DFT results

| Formula | Space group | Functional | Theoretical energy gap [eV] |
|---|---|---|---|
| B2Al2NAs3 | C2 | PBEsol | 0.00 |